1. LiCoPdF6 (R3): r²SCAN+U calculated density 4.37 g/cm3, signed distance to the hull of all other phases (positive above) 53 meV/atom
2. CsCaThF7 (Amm2): HSE06 computed minimum direct energy gap 7.87 eV, calculated density 4.51 g/cm3, signed distance to the hull of all other phases (positive above) 54 meV/atom
3. CsBiTh2O6 (Fm-3m): r²SCANh computed minimum direct energy gap 0.35 eV, calculated density 7.92 g/cm3, signed distance to the hull of all other phases (positive above) 639 meV/atom
4. double perovskite Ba₂ZnMoO₆: r2SCAN total magnetic moment per atom 0.0 μB per atom
5. KCuMnS₂ (Cccm): r2SCAN enthalpy of formation -1.0 eV atom⁻¹
6. GdRhPtSi (Cmcm): r2SCAN calculated density 11.02 g/cm3, signed distance to the hull of all other phases (positive above) -86 meV/atom, cohesive energy Ec 6.22 eV atom⁻¹, total density of states (TDOS) at EF 0.33 per eV per atom
7. ScZrAsP (P4/mmm): r2SCAN enthalpy of formation -1.5 eV atom⁻¹
8. IrVO₄ (P2₁): r²SCAN+rVV10 cell volume per atom 10 Å³ per atom
9. AgTaCl₇ (C2/m): r²SCAN+rVV10 maximum local magnetic moment 0.36 μ_B, magnetisation μ0M 0.00 T, energy of the lowest non-ferromagnetic order relative to the ferromagnetic state -9 meV per magnetic atom
10. Zr₆RhPd₂ (I4/mcm): r2SCAN total magnetic moment per atom 0.0 μB per atom
11. LiMo₄O₈ (P2): r²SCAN+U maximum local magnetic moment 1.62 μ_B, magnetisation μ0M 0.08 T
12. RaMgI4 (I41/a): HSEsol computed minimum direct energy gap 4.31 eV, calculated density 4.90 g/cm3, signed distance to the hull of all other phases (positive above) 49 meV/atom